Calculations on SiGe2P4 in Fd-3m with WC yield a computed energy band gap of 0.00 eV.
Calculations on arsenic(III) selenide in C2/m, no. 12 ([100] axis strained uniaxially by -1.5%) with HSE06+D3(BJ) yield a minimum optical phonon frequency ω_min at the Γ point (imaginary modes negative) of 54.12 cm^-1.
With DFT (r2SCAN), we obtain for CdZn4S2Se3 in R3m a lattice parameter along the a axis of 3.992 Å, a lattice constant c of 49.10 Å, a density ρ of 4.963 g/cm3 and an average nearest-neighbor distance ⟨dNN⟩ of 2.401 Å.
With r²SCAN+rVV10, we obtain for Ir2CuZn in P4mm, no. 99 (remark: without LO-TO splitting) a maximum zone-center phonon frequency (no LO-TO splitting) of 232 cm^-1.
Calculations on CrRu2In in R-3m with optB86b-vdW (remark: not the ground state; doubtful: it includes the strain energy of another functional's geometry) yield a formation enthalpy of 0.21 eV/atom.
Calculations on Ir2RhCu in I-4m2, no. 119 with SevenNet-0 (machine-learned potential) yield an arithmetic mean of the Voigt and Reuss shear moduli of 55.88 GPa, a polycrystalline Young's modulus (Hill) of 157.0 GPa, an elastic stiffness c11 of 326.9 GPa, an elastic stiffness c12 of 246.0 GPa, an elastic stiffness c13 of 255.7 GPa and an elastic stiffness c33 of 308.7 GPa.
With DFT (PBEsol), we obtain for wurtzite magnesium selenide in P63mc, no. 186 ((11-20)-plane biaxial strain: +3.6%) (remark: without LO-TO splitting) a maximum zone-center phonon frequency (no LO-TO splitting) of 281 cm^-1.
Calculations on SrMgIn4Pd2 in Immm, no. 71 with DFT (r2SCAN) yield a minimum optical phonon frequency ω_min at the Γ point (imaginary modes negative) of 65.04 cm^-1.
Calculations on ordered Sr0.25Ba0.75S in Cmmm, no. 65 with DFT (r2SCAN) yield a mh* (harmonic average over directions) of 0.609 m_e.
With hybrid DFT (HSE06), we obtain for Ru3AgNi2 in P3m1, no. 156 a magnetic moment of 0.33 μ_B/atom.
Calculations on CaLa2Mg in P4mm, no. 99 with hybrid DFT (HSE06) (remark: doubtful: it includes the strain energy of another functional's geometry) yield a formation enthalpy of -0.03 eV/atom.
Calculations on ordered HfGa0.5Al0.5 in Fm-3m, no. 225 with MACE-MPA-0 (machine-learned potential) yield a formation enthalpy of -0.25 eV/atom.
With PET-OMat-S (machine-learned potential), we obtain for NiSiGe in F-43m, no. 216 a minimum optical phonon frequency ω_min at the Γ point (imaginary modes negative) of 216.4 cm^-1.
With DFT (PBEsol), we obtain for Mg2CuAlSe4 in I-42m, no. 121 an average volume per atom of 23.6 A^3/atom.
With DFT (r2SCAN), we obtain for Hf2Ir in I4/mmm, no. 139 a formation enthalpy of -0.71 eV/atom.
With GW (G0W0 from PBE), we obtain for ordered Mg0.5Hg0.5S in P-4m2, no. 115 (pressure: 4 GPa) a computed direct band gap of 2.233 eV.
Calculations on Mg2Si3 in Pnnm, no. 58 with optB88-vdW yield an average volume per atom of 19.6 A^3/atom.
Calculations on ordered Ba0.5Ca0.5 in Fd-3m, no. 227 with r²SCAN+SOC yield an average volume per atom of 51.8 A^3/atom.
With SOGGA, we obtain for Ga5N2As3 in R3m, no. 160 an average volume per atom of 17.7 A^3/atom.
With DD-RSH-CAM, we obtain for Ca2AlTaO6 in Fm-3m, no. 225 (constrained to the Sr2AlTaO6 lattice) a computed direct band gap of 6.328 eV.
With DFT (r2SCAN), we obtain for SrGeS2 in R-3m a conduction-band effective mass of 0.30 m_e.
Calculations on SrCu2O3 in Pmmn, no. 59 (ε = -1.5% along [001], all other strain components zero) with DFT (PBEsol) yield a computed energy band gap of 0.00 eV.
With DFT (PBEsol), we obtain for La2AgCd3 in P-6m2, no. 187 an average volume per atom of 24.6 A^3/atom.
Calculations on Pt2AgAu5 in I4/mmm, no. 139 ([110] axis strained uniaxially by -2%) with EAM (force field) yield a total energy per atom referenced to zero strain of 1.169 meV atom⁻¹ and a uniaxial tensile stress (negative in compression) of -1.136 GPa.